Task: estimate the GGA-PBEsol result for As substituting for Ge in Zr3Ti3Ge2Si (space group P31m) (1 in 12).
Answer: ΔE_sub -0.92 eV

Task: estimate the GGA-PBEsol result for Zn2TlRbSb2 (space group P-3m1, No. 164).
Answer: calculated electronic band gap 0.26 eV

Task: estimate the GGA-PBEsol result for a neutral Cd-on-Sb antisite defect (CdSb) in CdSbSe2I (space group C2/m, No. 12) (30-atom supercell).
Answer: calculated maximum gap around the Fermi energy 1.238 eV and calculated occupied-unoccupied gap 0.000 eV

Q: What does r2SCAN meta-GGA give for Zr substituting for Hf (ZrHf) in FeRu2HfC (space group P2/m, No. 10) (1-in-6 replacement)?
A: The a is 3.837 angstrom, the unit cell dimension b is 4.056 angstrom, the lattice parameter c is 4.056 angstrom, the mean dopant–neighbour distance over the 12 closest atoms is 2.823 angstrom and the per-atom volume change ΔV/V0 is 0.172 %.

Task: estimate the r2SCAN meta-GGA result for a (0 1 0)-oriented surface of Mo8W3Nb (space group Cmmm, No. 65) (4.7 Å thick layer).
Answer: surface energy per unit area 3.88 J m-2

Task: estimate the GGA-PBEsol result for a neutral C vacancy (site 1 of 2) in Zr4C3P (space group P63/mmc) (48-atom cell, from the pure elements).
Answer: ΔEf 1.49 eV

Task: estimate the WC result for a (1 1 0)-oriented surface of PdTa (space group P4/mmm, No. 123) (11.8 Å thick layer).
Answer: vacuum work function 4.11 eV

Q: What does WC give for As substituting for Ge (AsGe) in PdHf2Ge2 (space group P4/mbm, No. 127) (1-in-12 replacement)?
A: The DOS within ~0.4 eV of EF is 0.413 states/eV per atom.

Q: What does GGA-PBEsol give for a (1 0 0)-oriented surface of AlAu6Pd2 (space group C2/m, No. 12) (21.1 Å thick layer)?
A: The vacuum work function is 5.06 eV.

Task: estimate the r²SCAN+SOC result for a (0 1 0)-oriented surface of ZrGe (space group Cmcm, No. 63) (10.1 Å thick layer).
Answer: DOS within ~0.2 eV of EF 0.601 states/eV per atom

Task: estimate the PET-OMat-S (machine-learned potential) result for Ta2PtAl3 (space group P63/mmc).
Answer: bulk modulus B 174 GPa

Task: estimate the r2SCAN meta-GGA result for a neutral La-on-Ca antisite (site 1 of 2) in Ca3LaSn12 (space group P4/mmm) (32-atom cell).
Answer: average outward displacement of the defect's nearest neighbors 0.036 angstrom and maximum atomic displacement in the host lattice 0.055 angstrom

Task: estimate the PBEsol+DMFT result for Cd2ZnCo6Si3 (space group Cmmm, No. 65).
Answer: largest paramagnetic-state d-shell local moment at long times 0.178 Bohr magnetons, largest equal-time local magnetic moment of any d shell 1.325 Bohr magnetons and quasiparticle mass enhancement 1.454

Task: estimate the WC result for Li2TeF6 (space group P312, No. 149).
Answer: ΔHf -2.45 eV/atom

Q: What does MS-PBEl give for a (11-20)-oriented surface of Si5C3 (space group P3m1, No. 156) (6.3 Å thick layer)?
A: The EA is 4.58 eV.

Q: What does r2SCAN meta-GGA give for a (1 0 0)-oriented surface of PtTa8 (space group I4/mmm, No. 139) (14.4 Å thick layer)?
A: The mean NN distance is 2.793 angstrom, the separation of the film's two opposite outermost atomic planes is 12.68 angstrom and the minimum nearest-neighbour distance is 2.744 angstrom.

Task: estimate the r2SCAN meta-GGA result for the (11-20) surface of CdAlSbS (space group R3m) (8.5 Å film).
Answer: surface energy per unit area 0.47 J m-2

Task: estimate the GGA-PBEsol result for a neutral native F interstitial (F_i) in RePbF6 (space group R-3, No. 148) (32-atom supercell).
Answer: calculated maximum gap around the Fermi energy 1.253 eV and calculated occupied-unoccupied gap 0.000 eV

Q: What does GGA-PBEsol give for a (1 0 0)-oriented surface of Ga2Co2Y (space group I4/mmm, No. 139) (8.0 Å thick layer)?
A: The vacuum work function is 4.26 eV.

Q: What does r2SCAN meta-GGA give for Pd2BaGeAs (space group I4/mmm, No. 139)?
A: The a is 4.448 angstrom, the lattice parameter c is 21.29 angstrom, the density is 7.846 g/cm³, the mean NN distance is 2.744 angstrom and the minimum nearest-neighbour distance is 2.549 angstrom.

Q: What does r2SCAN meta-GGA give for IrAlF6 (space group R-3)?
A: The CBM effective mass is 3.56 m_e.

Q: What does vdW-DF3-opt1 give for the (001) surface of epsilon1-Cu3Ge (space group Pmmn) (13.5 Å film)?
A: The DOS within ~0.2 eV of EF is 0.294 states/eV per atom.

Q: What does EV93 give for neutral H at an interstitial site (H_i) in AuRbS2O8 (space group P-1, No. 2) (36-atom supercell)?
A: The net μ_spin per cell is 0.997 Bohr magnetons and the maximum local spin moment is 0.527 Bohr magnetons.

Task: estimate the BEEF-vdW result for neutral H at an interstitial site (H_i) in WB4 (space group P63/mmc, No. 194) (40-atom supercell).
Answer: DOS within ~0.4 eV of EF 0.095 states/eV per atom